Simulation summary

Pd6IrBa12 (#148) was studied in DFT-r2SCAN, where its electrons per atom (filled shells, Ba 5p) equals 6.0, its band centre from the Fermi level (filled shells, Ba 5p) equals -14.08 eV, its electrons per atom (filled shells, Ir 5d) equals 8.9, its band centre from the Fermi level (filled shells, Ir 5d) equals -1.92 eV, its electrons per atom (filled shells, Pd 4d) equals 9.7 and its band centre from the Fermi level (filled shells, Pd 4d) equals -2.63 eV.
Within DFT-r2SCAN, ZnAgSr2 (#225) is found to have an electrons per atom (filled shells, Ag 4d) of 9.9, a band centre from the Fermi level (filled shells, Ag 4d) of -4.74 eV, an electrons per atom (filled shells, Zn 3d) of 10 and a band centre from the Fermi level (filled shells, Zn 3d) of -7.27 eV.
SrCa3La2Sb2O12 (P1) was studied in DFT-r2SCAN, where its electrons per atom (filled shells, La 5d) equals 1.2, its band centre from the valence band top (filled shells, La 5d) equals -2.02 eV, its electrons per atom (filled shells, La 4f) equals 0.2, its band centre from the valence band top (filled shells, La 4f) equals -1.22 eV, its electrons per atom (filled shells, Sb 5s) equals 0.7 and its band centre from the valence band top (filled shells, Sb 5s) equals -6.97 eV.
SnZnIrRu (#216) was studied in DFT-r2SCAN, where its electrons per atom (filled shells, Sn 5s) equals 1.3, its band centre from the Fermi level (filled shells, Sn 5s) equals -8.81 eV, its electrons per atom (filled shells, Sn 5p) equals 2.8 and its band centre from the Fermi level (filled shells, Sn 5p) equals -4.56 eV.
Within DFT-r2SCAN, HfInF6 (#225) is found to have an electrons per atom (filled shells, F 2p) of 5.5 and a band centre from the valence band top (filled shells, F 2p) of -6.04 eV.
Within DFT-r2SCAN, ordered Zr0.5Ti0.5Cu (#123) is found to have an electrons per atom (filled shells, Zr 4d) of 3.3, a band centre from the Fermi level (filled shells, Zr 4d) of -1.86 eV, an electrons per atom (filled shells, Ti 3d) of 3.0, a band centre from the Fermi level (filled shells, Ti 3d) of -1.79 eV, an electrons per atom (filled shells, Cu 3d) of 9.6 and a band centre from the Fermi level (filled shells, Cu 3d) of -3.43 eV.
C32H20Cl4Cu2N2O8 (#12) was studied in r2SCAN+rVV10, where its electrons per atom (filled shells, C 2p) equals 2.6, its band centre from the valence band top (filled shells, C 2p) equals -5.43 eV, its electrons per atom (filled shells, O 2p) equals 4.7, its band centre from the valence band top (filled shells, O 2p) equals -4.31 eV, its electrons per atom (filled shells, Cl 3p) equals 5.1 and its band centre from the valence band top (filled shells, Cl 3p) equals -3.83 eV.
Cr2V4Se9 (C2/c) was studied in DFT-r2SCAN, where its electrons per atom (filled shells, Cr 3d) equals 4.8, its band centre from the Fermi level (filled shells, Cr 3d) equals -2.41 eV, its electrons per atom (filled shells, V 3d) equals 3.7, its band centre from the Fermi level (filled shells, V 3d) equals -1.81 eV, its electrons per atom (filled shells, Se 4p) equals 4.6 and its band centre from the Fermi level (filled shells, Se 4p) equals -3.22 eV.
Within DFT-r2SCAN, In3Bi2O8 (#12) is found to have an electrons per atom (filled shells, Bi 6s) of 1.7, a band centre from the Fermi level (filled shells, Bi 6s) of -8.51 eV, an electrons per atom (filled shells, Bi 6p) of 1.2, a band centre from the Fermi level (filled shells, Bi 6p) of -3.88 eV, an electrons per atom (filled shells, In 5s) of 0.5 and a band centre from the Fermi level (filled shells, In 5s) of -5.17 eV.
Within DFT-r2SCAN, ZnAg7F12 (#148) is found to have an electrons per atom (filled shells, Ag 4d) of 9.6, a band centre from the Fermi level (filled shells, Ag 4d) of -2.17 eV, an electrons per atom (filled shells, Zn 3d) of 10, a band centre from the Fermi level (filled shells, Zn 3d) of -4.43 eV, an electrons per atom (filled shells, F 2p) of 5.7 and a band centre from the Fermi level (filled shells, F 2p) of -4.11 eV.
Within DFT-r2SCAN, NpCsO4 (#123) is found to have an electrons per atom (filled shells, O 2p) of 4.4 and a band centre from the valence band top (filled shells, O 2p) of -2.51 eV.
Within r2SCAN+rVV10, C24H16Cl2CuN2O4 (#2) is found to have an electrons per atom (filled shells, C 2p) of 2.6, a band centre from the valence band top (filled shells, C 2p) of -5.18 eV, an electrons per atom (filled shells, O 2p) of 4.7, a band centre from the valence band top (filled shells, O 2p) of -3.36 eV, an electrons per atom (filled shells, Cl 3p) of 5.1 and a band centre from the valence band top (filled shells, Cl 3p) of -3.56 eV.
Within DFT-r2SCAN, BaSnI6O18 (#146) is found to have an electrons per atom (filled shells, Ba 5p) of 6.0, a band centre from the valence band top (filled shells, Ba 5p) of -10.37 eV, an electrons per atom (filled shells, Sn 5s) of 0.6, a band centre from the valence band top (filled shells, Sn 5s) of -7.25 eV, an electrons per atom (filled shells, Sn 5p) of 0.9 and a band centre from the valence band top (filled shells, Sn 5p) of -4.78 eV.
Bi6Rh7Y4 (#229) was studied in DFT-r2SCAN, where its electrons per atom (filled shells, Y 4d) equals 2.1, its band centre from the Fermi level (filled shells, Y 4d) equals -2.92 eV, its electrons per atom (filled shells, Rh 4d) equals 8.4, its band centre from the Fermi level (filled shells, Rh 4d) equals -2.51 eV, its electrons per atom (filled shells, Bi 6s) equals 1.6 and its band centre from the Fermi level (filled shells, Bi 6s) equals -11.94 eV.
UTl2KCl6 (#12) was studied in r2SCAN+U, where its electrons per atom (filled shells, U 5f) equals 3.2, its band centre from the valence band top (filled shells, U 5f) equals -0.09 eV, its electrons per atom (filled shells, Cl 3p) equals 5.5 and its band centre from the valence band top (filled shells, Cl 3p) equals -4.10 eV.
AlGaFe3 (#166) was studied in DFT-r2SCAN, where its electrons per atom (filled shells, Al 3p) equals 2.3 and its band centre from the Fermi level (filled shells, Al 3p) equals -3.29 eV.
Within DFT-r2SCAN, BaSr8 (I4/mmm) is found to have an electrons per atom (filled shells, Ba 5p) of 6.0 and a band centre from the Fermi level (filled shells, Ba 5p) of -14.77 eV.
Ag2Ba6N (#14) was studied in DFT-r2SCAN, where its electrons per atom (filled shells, Ba 5p) equals 6.0, its band centre from the Fermi level (filled shells, Ba 5p) equals -14.34 eV, its electrons per atom (filled shells, Ag 4d) equals 9.9, its band centre from the Fermi level (filled shells, Ag 4d) equals -4.80 eV, its electrons per atom (filled shells, N 2p) equals 4.8 and its band centre from the Fermi level (filled shells, N 2p) equals -2.11 eV.
Sn3AlZr5 (#193) was studied in DFT-r2SCAN, where its electrons per atom (filled shells, Sn 5p) equals 2.9 and its band centre from the Fermi level (filled shells, Sn 5p) equals -2.55 eV.
Within DFT-r2SCAN, TlH6As3O11 (C2/m) is found to have an electrons per atom (filled shells, As 4s) of 0.6, a band centre from the valence band top (filled shells, As 4s) of -9.48 eV, an electrons per atom (filled shells, As 4p) of 1.2, a band centre from the valence band top (filled shells, As 4p) of -5.29 eV, an electrons per atom (filled shells, O 2p) of 4.9 and a band centre from the valence band top (filled shells, O 2p) of -2.83 eV.
Within DFT-r2SCAN, NbFe4Co (F-43m) is found to have an electrons per atom (filled shells, Nb 4d) of 4.4, a band centre from the Fermi level (filled shells, Nb 4d) of -2.77 eV, an electrons per atom (filled shells, Fe 3d) of 6.8, a band centre from the Fermi level (filled shells, Fe 3d) of -2.58 eV, an electrons per atom (filled shells, Co 3d) of 7.7 and a band centre from the Fermi level (filled shells, Co 3d) of -2.59 eV.
IrMg6 (#63) was studied in DFT-r2SCAN, where its electrons per atom (filled shells, Ir 5d) equals 8.8 and its band centre from the Fermi level (filled shells, Ir 5d) equals -2.29 eV.
Ni7Ta2 (#12) was studied in DFT-r2SCAN, where its electrons per atom (filled shells, Ta 5d) equals 4.1, its band centre from the Fermi level (filled shells, Ta 5d) equals -3.09 eV, its electrons per atom (filled shells, Ni 3d) equals 8.8 and its band centre from the Fermi level (filled shells, Ni 3d) equals -2.25 eV.
Cu6Pd6La (#71) was studied in DFT-r2SCAN, where its electrons per atom (filled shells, La 5d) equals 2.1, its band centre from the Fermi level (filled shells, La 5d) equals -3.19 eV, its electrons per atom (filled shells, La 4f) equals 0.2, its band centre from the Fermi level (filled shells, La 4f) equals -2.39 eV, its electrons per atom (filled shells, Pd 4d) equals 9.4 and its band centre from the Fermi level (filled shells, Pd 4d) equals -2.73 eV.
Sr2CaPt7B2 (R-3m) was studied in DFT-r2SCAN, where its electrons per atom (filled shells, Pt 5d) equals 9.1, its band centre from the Fermi level (filled shells, Pt 5d) equals -3.59 eV, its electrons per atom (filled shells, B 2p) equals 2.6 and its band centre from the Fermi level (filled shells, B 2p) equals -5.37 eV.
ZrPd2Pt5 (I4/mmm) was studied in DFT-r2SCAN, where its electrons per atom (filled shells, Zr 4d) equals 2.9, its band centre from the Fermi level (filled shells, Zr 4d) equals -3.84 eV, its electrons per atom (filled shells, Pd 4d) equals 9.3, its band centre from the Fermi level (filled shells, Pd 4d) equals -2.56 eV, its electrons per atom (filled shells, Pt 5d) equals 8.9 and its band centre from the Fermi level (filled shells, Pt 5d) equals -3.42 eV.
Within DFT-r2SCAN, ScTi3 (Pmmn) is found to have an electrons per atom (filled shells, Sc 3d) of 2.0, a band centre from the Fermi level (filled shells, Sc 3d) of -1.21 eV, an electrons per atom (filled shells, Ti 3d) of 2.9 and a band centre from the Fermi level (filled shells, Ti 3d) of -1.06 eV.
Al4Au4Ca (#137) was studied in DFT-r2SCAN, where its electrons per atom (filled shells, Au 5d) equals 9.6, its band centre from the Fermi level (filled shells, Au 5d) equals -5.56 eV, its electrons per atom (filled shells, Al 3p) equals 2.5 and its band centre from the Fermi level (filled shells, Al 3p) equals -3.79 eV.
Ca2Bi10O17 (Cm) was studied in r2SCAN+rVV10, where its electrons per atom (filled shells, Bi 6s) equals 1.7, its band centre from the valence band top (filled shells, Bi 6s) equals -8.60 eV, its electrons per atom (filled shells, Bi 6p) equals 1.5, its band centre from the valence band top (filled shells, Bi 6p) equals -3.66 eV, its electrons per atom (filled shells, O 2p) equals 5.0 and its band centre from the valence band top (filled shells, O 2p) equals -2.60 eV.
Within r2SCAN+U, NiTi(PO4)2 (R3) is found to have an electrons per atom (filled shells, O 2p) of 5.0 and a band centre from the valence band top (filled shells, O 2p) of -3.44 eV.
Within r2SCAN+U, VAl2O5 (#63) is found to have an electrons per atom (filled shells, Al 3p) of 0.6, a band centre from the valence band top (filled shells, Al 3p) of -5.32 eV, an electrons per atom (filled shells, V 3d) of 2.9, a band centre from the valence band top (filled shells, V 3d) of -3.77 eV, an electrons per atom (filled shells, O 2p) of 5.1 and a band centre from the valence band top (filled shells, O 2p) of -4.17 eV.
Ti5Zr (#189) was studied in DFT-r2SCAN, where its electrons per atom (filled shells, Zr 4d) equals 3.4, its band centre from the Fermi level (filled shells, Zr 4d) equals -1.71 eV, its electrons per atom (filled shells, Ti 3d) equals 2.9 and its band centre from the Fermi level (filled shells, Ti 3d) equals -1.34 eV.